r²SCAN+rVV10 run on AlN(10-10) (initially clean) + 2.2 HBr(ads) per nm², surface area of 0.93 nm² per cell finished: mean Bader charge of added Br bonded to 1 Al = -0.81 e, average Br-Al distance for added Br with 1 bonded Al neighbors = 2.314 angstrom